Computed values

r²SCAN with HSE06 band edges predicts that the point defect Si_Ga in wurtzite GaP (P63mc) (at the allowed chemical potentials that minimize its formation energy) (remark: further charges may be stable) has a defect formation energy at the valence band maximum (q = +1) of -0.74 eV and a defect formation energy at the valence band maximum (q = -1) of 3.46 eV.
r²SCAN+rVV10 with HSE06 band edges gives the point defect H_i in β-GeS2 (P21/c) (at the allowed chemical potentials that minimize its formation energy) a defect formation energy at the valence band maximum (q = +1) of -0.38 eV, a defect formation energy at the valence band maximum (q = 0) of 1.97 eV and a defect formation energy at the valence band maximum (q = -1) of 3.96 eV.
r²SCAN with HSE06 band edges predicts that the point defect Na_i in ceria (CeO2) (Fm-3m) (at the allowed chemical potentials that minimize its formation energy) (remark: further charges may be stable) has a defect formation energy at the valence band maximum (q = +1) of -1.46 eV.
r²SCAN+rVV10 with HSE06 band edges gives the point defect Al_Sn in tetragonal SnCdAg2S4 (I-42m) (at the allowed chemical potentials that minimize its formation energy) a defect formation energy at the valence band maximum (q = +1) of 1.68 eV, a defect formation energy at the valence band maximum (q = 0) of 0.99 eV and a defect formation energy at the valence band maximum (q = -1) of 1.08 eV.